Calculated properties

formula	case	method	remark	binding energy of the W 4f7/2 photoemission line (zero at the Fermi level, calibrated using one measured line) [eV]	binding energy offset of the tungsten 4f7/2 photoemission peak from the substrate's own peak [eV]	initial-state term of ΔE_B(W 4f7/2) relative to the substrate line [eV]	W 4f7/2 core-level shift from the substrate line (final-state part only) [eV]
pristine W(110)	surface W atom (bonded to 10 W, and to N of the adsorbate; 0.2 Å above the adsorbate-free surface's top heavy atom; one of 3 alike) beside intact adsorbed SiH(NMe2)3, adsorbate coverage of 0.88 per nm²	r2SCAN ΔSCF on r2SCAN+rVV10 geometries	its lab check passed, but had no case like this; at best metastable, as a reacted form is lower	31.36	-0.03	0.12	-0.15